Computed values

Q: What does HSE06 give for the (C_N–Hf_Al) defect complex in w-AlN (ground-state configuration in each charge state) (remark: not checked against measurements)?
A: The relaxation volume in charge state 0 is 11.1 Å3, the formation energy sensitivity to equibiaxial tensile strain in the (001) plane for the defect with charge 0, ∂E_form/∂ε is -313 meV/% and the dE_f/dε (uniaxial stress ∥ [100], tensile ε > 0, q = 0) is -111 meV/%.

Q: What does r²SCAN give for the (Sc_Si–C_i) defect complex in 4H-SiC (No. 186) (ground-state configuration in each charge state) (remark: not checked against measurements)?
A: The charge-state -1 relaxation volume, Fermi level pinned to the valence band edge is 19.8 Å3, the V_rel (q = -1, EF = CBM) is 19.4 Å3, the dE_f/dε_∥ ((001) biaxial strain, tension positive, charge state -1, EF = E_VBM) is -635 meV/%, the dE_f/dε for uniaxial stress ∥ [100] (ε > 0 in tension, q = -1, EF = E_VBM, min. over orientations) is -302 meV/% and the formation energy change per unit tensile strain under [100] uniaxial stress, highest value over orientations, q = -1, EF at the valence band maximum is -158 meV/%.

Task: estimate the DD-r2SCAN result for the point defect Ag_Zn in zinc-blende ZnSe (ground-state configuration in each charge state) (remark: not checked against measurements).
Answer: charge-state -1 relaxation volume, Fermi level pinned to the valence band edge 7.1 Å3, V_rel (q = -1, EF = CBM) -4.1 Å3, dE_f/dε_∥ ((001) biaxial strain, tension positive, charge state -1, EF = E_VBM) -25 meV/% and linear coefficient of E_f(ε) for uniaxial stress in the [110] direction, ε > 0 in tension, charge state -1, εF at the VBM -12 meV/%

Q: What does DD-r2SCAN give for the (Sn_Hf–Ta_Hf) defect complex in monoclinic HfO2 (ground-state configuration in each charge state) (remark: not checked against measurements)?
A: The charge-state -1 relaxation volume, Fermi level pinned to the valence band edge is 12.0 Å3, the V_rel (q = -1, EF = CBM) is 10.8 Å3, the dE_f/dε_∥ ((001) biaxial strain, tension positive, charge state -1, EF = E_VBM) is -126 meV/% and the linear coefficient of E_f(ε) for uniaxial stress in the [100] direction, ε > 0 in tension, charge state -1, εF at the VBM is -99 meV/%.

Task: estimate the r²SCAN result for the (Cd_In–P_In) defect complex in zinc-blende InP (No. 216) (ground-state configuration in each charge state).
Answer: relaxation volume in charge state 0 -11.8 Å3, lower bound over defect orientations of the formation energy change per unit tensile biaxial strain in the (001) plane, defect charge 0 38 meV/%, (dE_f/dε_∥)_max over orientations, (001) biaxial strain, tension positive, q = 0 52 meV/%, strain derivative of the defect formation energy for uniaxial stress along [110] (tensile strain positive), charge state 0, minimum over defect orientations -6 meV/% and strain derivative of the defect formation energy for uniaxial stress along [110] (tensile strain positive), charge state 0, maximum over defect orientations 52 meV/%

Q: What does r²SCAN give for Hf on Y's site next to a vacancy of Y in cubic Y2O3 (Ia-3) (in the lowest form on its migration path) (remark: a rival form or path lies close; not checked against measurements)?
A: The charge-state -2 relaxation volume, Fermi level pinned to the valence band edge is 2.0 Å3 and the V_rel (q = -2, EF = CBM) is -6.7 Å3.

Task: estimate the HSE06 result for the point defect Fe_Ge in tetragonal GeO2 (ground-state configuration in each charge state) (remark: not checked against measurements).
Answer: charge-state -1 relaxation volume, Fermi level pinned to the valence band edge 4.9 Å3 and V_rel (q = -1, EF = CBM) -3.5 Å3

Task: estimate the r²SCAN result for the (Al_Si–Al_Si) defect complex in HfSiO4 (No. 141) (ground-state configuration in each charge state) (remark: the pair may not be bound; not checked against measurements).
Answer: charge-state -2 relaxation volume, Fermi level pinned to the valence band edge 10.8 Å3, V_rel (q = -2, EF = CBM) 2.8 Å3, dE_f/dε_∥ ((001) biaxial strain, tension positive, charge state -2, EF = E_VBM) -81 meV/%, dE_f/dε for uniaxial stress ∥ [100] (ε > 0 in tension, q = -2, EF = E_VBM, min. over orientations) -39 meV/% and formation energy change per unit tensile strain under [100] uniaxial stress, highest value over orientations, q = -2, EF at the valence band maximum -38 meV/%

Q: What does HSEsol give for the (Al_Ga–Mg_Ga) defect complex in β-Ga2O3 (ground-state configuration in each charge state) (remark: not checked against measurements)?
A: The charge-state -1 relaxation volume, Fermi level pinned to the valence band edge is -0.2 Å3, the V_rel (q = -1, EF = CBM) is -7.3 Å3, the dE_f/dε_∥ ((001) biaxial strain, tension positive, charge state -1, EF = E_VBM) is -1 meV/% and the linear coefficient of E_f(ε) for uniaxial stress in the [100] direction, ε > 0 in tension, charge state -1, εF at the VBM is -3 meV/%.

Task: estimate the r²SCAN result for the (S_N–H_i) defect complex in wurtzite GaN (No. 186) (ground-state configuration in each charge state) (remark: not checked against measurements).
Answer: relaxation volume in charge state 0 16.3 Å3, formation energy sensitivity to equibiaxial tensile strain in the (001) plane for the defect with charge 0, ∂E_form/∂ε -279 meV/%, strain derivative of the defect formation energy for uniaxial stress along [100] (tensile strain positive), charge state 0, minimum over defect orientations -96 meV/% and strain derivative of the defect formation energy for uniaxial stress along [100] (tensile strain positive), charge state 0, maximum over defect orientations -91 meV/%

Task: estimate the HSE06 result for the (Pt_Si–Sn_Si) defect complex in Si-I (ground-state configuration in each charge state).
Answer: charge-state -1 relaxation volume, Fermi level pinned to the valence band edge 9.8 Å3, V_rel (q = -1, EF = CBM) 12.6 Å3, min. slope of formation energy vs. (001) biaxial tensile strain across orientational variants of the defect, q = -1, EF = VBM -134 meV/%, biaxial strain coefficient of the defect formation energy ((001) plane, tensile positive), highest value over all orientations, charge state -1, Fermi energy at the valence-band edge -46 meV/%, dE_f/dε for uniaxial stress ∥ [110] (ε > 0 in tension, q = -1, EF = E_VBM, min. over orientations) -134 meV/% and formation energy change per unit tensile strain under [110] uniaxial stress, highest value over orientations, q = -1, EF at the valence band maximum 9 meV/%

Task: estimate the DD-r2SCAN result for Al on Si's site next to F on O's site in ZrSiO4 (I41/amd) (in its lowest form at each charge) (remark: not checked against measurements).
Answer: relaxation volume in charge state 0 4.1 Å3, formation energy sensitivity to equibiaxial tensile strain in the (001) plane for the defect with charge 0, ∂E_form/∂ε -28 meV/%, strain derivative of the defect formation energy for uniaxial stress along [100] (tensile strain positive), charge state 0, minimum over defect orientations -42 meV/% and strain derivative of the defect formation energy for uniaxial stress along [100] (tensile strain positive), charge state 0, maximum over defect orientations 15 meV/%